Task: estimate the rev-vdW-DF2 result for WMo3Te8 (space group Pmm2) (ε_biax = -1.6% in the (010) plane).
Answer: maximum first-shell bond length around molybdenum 2.724 Å and strain component in the direction normal to (010) 0.835 %

Task: estimate the PBE result for Zr2Mo2InTe8 (space group Imm2).
Answer: maximum first-shell bond length around molybdenum 3.289 Å

Task: estimate the PBEsol result for a sheet of MoO3 (+0.75% biaxial strain in its plane) (remark: doubtful).
Answer: maximum first-shell bond length around molybdenum 2.145 Å

Q: What does PBE give for WMo (space group Cmme) (ε_biax = +1% in the (010) plane)?
A: The maximum first-shell bond length around molybdenum is 2.775 Å and the strain component in the direction normal to (010) is -0.880 %.